DFT results

Calculations on Hf<sub>3</sub>WC<sub>4</sub> [Pm-3m, No. 221] with r2SCAN yield a volume of 11.8 Å³ per atom.
With r2SCAN+rVV10, we obtain for Zn4TeS3 [Pm] a volume of 22.0 Å³ per atom.
Calculations on Ta8Ir [I4/mmm] with PBEsol yield a volume of 17.1 Å³ per atom.
With PET-OMAD-S (machine-learned potential), we obtain for Pt<sub>4</sub>SiGe<sub>3</sub> [Pm, No. 6] a volume of 15.8 Å³ per atom.
Calculations on Co<sub>2</sub>Ni<sub>2</sub>AsP [Imma, No. 74] with r2SCAN yield a volume of 11.6 Å³ per atom.
With MS-B86bl, we obtain for tetragonal Cs₂MgPbTe₄ [#121] a volume of 44.1 Å³ per atom.
With PBEsol, we obtain for Nb<sub>2</sub>Ru<sub>3</sub>Sn<sub>2</sub> [R3m, No. 160] a volume of 17.2 Å³ per atom.
With optB86b-vdW, we obtain for CoPdSi2 [Pmc21] a volume of 13.2 Å³ per atom.